DFT results

At the PET-MAD-S 1.6 (machine-learned potential) level, MgZnGeSb2 in P-6m2 shows a lowest optical phonon frequency at Γ (imaginary shown as negative) of 16.22 cm^-1.
According to SevenNet-l3i5+D3(BJ) (machine-learned potential), Ba2ZrPbO6 in P4/mmm has a lowest optical phonon frequency at Γ (imaginary shown as negative) of 68.81 cm^-1.
According to GGA-PBE, WCoSi2 in P4/mmm has a lowest optical phonon frequency at Γ (imaginary shown as negative) of 115.6 cm^-1.
According to SevenNet-0 (machine-learned potential), α-GeTe has a lowest optical phonon frequency at Γ (imaginary shown as negative) of 84.18 cm^-1.